Simulation summary

Cu2MgGeSe4 (I-4) / hybrid DFT (HSE06) / energy of formation: -0.62 eV/atom
Y2IrO6 (P2_12_12_1), neutral oxygen vacancy / DFT (r2SCAN) / change of the net moment by a vacancy: 0.11 μB
CrNbTe5 (P21/m) / r2SCAN+rVV10 / net moment: 0.00 μB/atom
MgZn3Se4 (P-43m) / DFT (r2SCAN) / density-of-states mass of the electrons: 0.15 mₑ / density-of-states mass of the holes: 2.40 mₑ / electrons' least distance to the next band, among the states near their edge: 1.26 eV / electron mass in the lightest direction: 0.16 mₑ / electron mass in the heaviest direction: 0.16 mₑ / distance from the electrons' edge to the other spin's: 0.00 eV